At the r2SCAN level, I trapped at a vacancy of Si in RhSi (Pnma) (I next to 6 Rh and 4 Si) shows a shortest iodine-rhodium distance of 2.55 Å, a shortest iodine-silicon distance of 2.88 Å and an off-center displacement of I from the vacancy at the nearest ideal Si site of 0.13 Å.